Calculated properties

Within TM, Cs₂UBr₆ (cesium hexabromouranate(IV)) (space group Fm-3m, cubic) is found to have a largest on-site spin moment of 2.114 μB. Eu2PtCuAl4 (space group Amm2) was studied in HSE06, where its calculated band-gap energy equals 0.00 eV. Ti₃MoS₆Se₂ (space group C2/m, monoclinic) was studied in r2SCAN, where its near-Fermi-level density of states (DOS, window half-width ≈ 0.4 eV) equals 0.432 states/eV per atom. BiKSTe (space group R3m, rhombohedral) (R3m-ordered, unlike-pair fraction 33%) was studied in PBEsol, where its mean atomic volume equals 31.0 Å^3/atom. Within r2SCAN, CuPt (space group C2, monoclinic) is found to have a mean atomic volume of 13.6 Å^3/atom. Within WC, CuKCs₄O₂S (space group P4/mmm, tetragonal) (remark: doubtful: it includes the strain energy of another functional's geometry) is found to have a formation energy of -1.04 eV per atom. CrPd₂Te₄ (space group C2/m, monoclinic) (parallel spin configuration) was studied in r2SCAN, where its largest on-site spin moment equals 3.263 μB. Within PBEsol, ordered Hf₂.₅Ti₀.₅CN₂ (space group C2/m, monoclinic) ((001) biaxial strain, ε = +1%) is found to have a near-Fermi-level density of states (DOS, window half-width ≈ 0.4 eV) of 0.281 states/eV per atom, an energy relative to the unstrained structure of 4.343 meV per atom and a mean in-plane normal stress in the tension-positive convention of 6.108 GPa. Within SevenNet-l3i5 (machine-learned potential), Ni₄TiS₄ (space group I-42m, tetragonal) is found to have a mean atomic volume of 15.7 Å^3/atom. ordered Sc₀.₅Al₀.₅N (space group C2/m, monoclinic) was studied in PET-OMAD-S (machine-learned potential), where its mean atomic volume equals 9.8 Å^3/atom. Within r2SCAN, Zr₄BN₃ (space group Pm-3m, cubic) (at 6 gigapascals) is found to have a unit cell dimension a of 4.618 Å, a density ρ of 7.042 g/cm³, a nearest-neighbor distance averaged over all atoms of 2.309 Å, a shortest bond length from N to its first coordination sphere of 2.309 Å, a largest N–ligand distance in the first coordination shell of 2.309 Å and a ΔV/V0 of -2.410 %. SbAlPAs (space group Cm, monoclinic) was studied in PBEsol, where its formation energy equals -0.07 eV per atom. Within N12, Mo₃Nb₂Ta (space group I4/mmm, tetragonal) (I4/mmm-ordered, unlike-pair fraction 56%) (remark: doubtful: it includes the strain energy of another functional's geometry) is found to have an energy relative to the P4/mmm ordering of 0.590 meV per atom. MgCdSc3Ag (space group I4/mmm) (+2% biaxial strain in the (110) plane, other dimensions held) was studied in TM, where its near-Fermi-level density of states (DOS, window half-width ≈ 0.4 eV) equals 1.004 states/eV per atom. Zr₂TiV₂N₅ (space group R3m, rhombohedral) was studied in PBEsol+DMFT, where its maximum PM-phase persistent d-shell moment equals 1.524 μB, its largest instantaneous d-shell magnetic moment equals 2.219 μB and its quasiparticle mass enhancement equals 3.048. Cu₂Ni₅Mn (space group I4/mmm, tetragonal) (at 8 gigapascals) was studied in PBEsol+DMFT, where its maximum PM-phase persistent d-shell moment equals 3.145 μB and its largest instantaneous d-shell magnetic moment equals 3.393 μB. MnS (manganese monosulfide) (space group P4₂/mnm, tetragonal) (fixed CdS cell) was studied in PBEsol, where its nearest-neighbor distance averaged over all atoms equals 2.522 Å and its avg. NN distance at the Mn site (4 neighbors) equals 2.530 Å. WIn₆O₁₂ (space group R-3, rhombohedral) ((10-10) biaxial strain, ε = +2.4%) was studied in HSE06, where its calculated lowest direct bandgap equals 3.582 eV, its energy relative to the unstrained structure equals 10.32 meV per atom and its mean in-plane normal stress in the tension-positive convention equals 5.534 GPa. Ga₄Ti₃ (space group Immm, orthorhombic) was studied in PBEsol, where its formation energy equals -0.44 eV per atom. Pt₅Yb (space group P6/mmm, hexagonal) was studied in TPSS (remark: 4f levels left out), where its calculated band-gap energy equals 0.00 eV. Within r2SCAN, CsIF (space group I4/mmm) is found to have a mean atomic volume of 34.4 Å^3/atom. PtPd₂Yb (space group P4/mmm, tetragonal) ((001) biaxial strain, ε = +1.6%) was studied in HSE06, where its mean atomic volume equals 17.5 Å^3/atom. Within r2SCAN, Al₂PtCo (space group R3, rhombohedral) (remark: doubtful: it includes the strain energy of another functional's geometry) is found to have an energy relative to the P21 ordering of 50.56 meV per atom. Within PET-OMat-S (machine-learned potential), NiIrMnTi (space group P4₂/mmc, tetragonal) is found to have a C44 of 106.0 GPa, a ν_VRH of 0.298, a longitudinal sound speed in the polycrystalline material of 4.975 km s⁻¹, an isotropic aggregate VS of 2.670 km s⁻¹ and a ΘD (elastic) of 374.0 K.